Computed values

Formula & Case & Functional & Remark & Result \\
\hline
silicon & substitutional tin atom complexed with a substitutional platinum atom, charge +2, atom: Sn with 3 Si at 2.55 to 2.56 Å and 1 Pt at 2.59 Å, part of the defect & HSE06 ΔSCF on r²SCAN geometries & such values missed their lab check, which had only other elements; one k-point can split like atoms by about 0.3 eV; less sure, as charge may have moved towards the hole & Sn 3d BE shift referenced to the tin-on-silicon defect with charge 0 0.89 eV \\
monoclinic hafnium oxide & substitutional tantalum on the hafnium site complexed with substitutional tin on the hafnium site, charge +1, atom: Sn with 7 O at 2.02 to 2.51 Å, part of the defect & PBEsol ΔSCF on r²SCAN geometries & such values missed their lab check, which had only other elements & Sn 3d BE shift referenced to the tin-on-hafnium defect with charge 0 0.19 eV \\
zinc-blende ZnS & substitutional tin on the zinc site, charge +2, atom: Sn with 4 S at 2.42 Å, part of the defect & HSE06 ΔSCF on r²SCAN geometries & such values missed their lab check, which had only other elements & Sn 3d BE shift referenced to the tin-on-zinc defect with charge 0 2.40 eV \\